formula; symmetry; functional; remark; energy of mixing from Li4WO4 and Li4SnO4 in the I4/m structure [meV/atom]
Li8SnWO8; P-1, #2; MACE-MPA-0 (machine-learned potential); doubtful: the cell and its end members may not have kept one structure; -0.482